First-principles data

Task: estimate the BLYP result for a neutral yttrium-on-gold antisite defect in Zn₅AuY₂ (space group P2₁/m, #11) (32-atom cell).
Answer: mean density of states in a window of roughly ±0.4 eV centred on EF 0.572 states/eV per atom

Q: What does WC give for Nb3Au2 (space group I4/mmm)?
A: The mean density of states in a window of roughly ±0.4 eV centred on EF is 0.670 states/eV per atom.

Q: What does BEEF-vdW give for Ni substituting for Cu in Hf3Cu (space group P4/mmm) (1 in 8)?
A: The mean density of states in a window of roughly ±0.4 eV centred on EF is 0.916 states/eV per atom.

Task: estimate the optB86b-vdW result for Cd substituting for Zn in K2NaZnF6 (space group I4/m) (1 in 4).
Answer: mean density of states in a window of roughly ±0.4 eV centred on EF 0.600 states/eV per atom

Task: estimate the r2SCAN+rVV10 result for CrCuCoS₄ (space group P222, #16) (remark: doubtful).
Answer: mean density of states in a window of roughly ±0.4 eV centred on EF 0.344 states/eV per atom, spin polarization around the Fermi energy -93.14 %, G_Hill 16.00 GPa, aggregate Young's modulus Y (VRH) 40.56 GPa, frequency of the highest optical mode at Γ in the computed cell 475.1 cm⁻¹ and largest single-site spin moment (m_max) 1.938 μB

Task: estimate the PBEsol result for Ru₇MnSi₄ (space group Cm, #8) (middle pair).
Answer: mean density of states in a window of roughly ±0.4 eV centred on EF 0.771 states/eV per atom, spin polarization around the Fermi energy 0.80 %, net spin magnetic moment per cell 4.888 μB, largest single-site spin moment (m_max) 2.517 μB and E(pair) − E(isolated defects) -0.074 eV

Task: estimate the BEEF-vdW result for Al₄ZnPd₃Sr₂ (space group P-4m2, #115).
Answer: mean density of states in a window of roughly ±0.4 eV centred on EF 0.549 states/eV per atom

Q: What does r²SCAN give for a neutral molybdenum-on-titanium antisite defect (site 3 of 3) in Zn₄MoTi₅ (space group P4/mmm, #123) (40-atom cell)?
A: The mean density of states in a window of roughly ±0.4 eV centred on EF is 0.723 states/eV per atom.

Q: What does HSE06 give for cadmium replacing titanium in corundum-type titanium(III) oxide (space group R-3c, #167) (1 in 16)?
A: The mean density of states in a window of roughly ±0.4 eV centred on EF is 0.019 states/eV per atom.

Task: estimate the PBEsol result for Ni₄Pd₂Pt (space group R3m, #160).
Answer: mean density of states in a window of roughly ±0.4 eV centred on EF 1.463 states/eV per atom, spin polarization around the Fermi energy -59.92 % and largest single-site spin moment (m_max) 0.820 μB

Task: estimate the r2SCAN+rVV10 result for Cd substituting for In (site 2 of 6) in In6GaN2As5 (space group Cm) (1 in 18).
Answer: mean density of states in a window of roughly ±0.4 eV centred on EF 0.131 states/eV per atom

Task: estimate the LDA result for In₅Ti₂ (space group P4/mbm, #127).
Answer: mean density of states in a window of roughly ±0.4 eV centred on EF 0.700 states/eV per atom

Task: estimate the PBEsol result for cobalt replacing manganese in AlB2-type manganese diboride (1 in 8).
Answer: mean density of states in a window of roughly ±0.4 eV centred on EF 0.362 states/eV per atom, spin polarization around the Fermi energy 20.81 %, net spin magnetic moment per cell 1.998 μB and largest single-site spin moment (m_max) 2.142 μB

Task: estimate the PBEsol result for W substituting for Ti in Zr2Ti3Ir (space group R-3m) (1 in 12).
Answer: mean density of states in a window of roughly ±0.4 eV centred on EF 1.087 states/eV per atom

Q: What does HSE06+D3(BJ) give for As substituting for S (next to 2 Mo and 1 W) in W2TiMoS8 (space group Pmm2) (1 in 32)?
A: The mean density of states in a window of roughly ±0.4 eV centred on EF is 0.232 states/eV per atom.

Q: What does HSE06 give for hafnium replacing vanadium in VTi₅C₃ (space group Cmmm, #65) (1 in 4)?
A: The mean density of states in a window of roughly ±0.4 eV centred on EF is 0.428 states/eV per atom.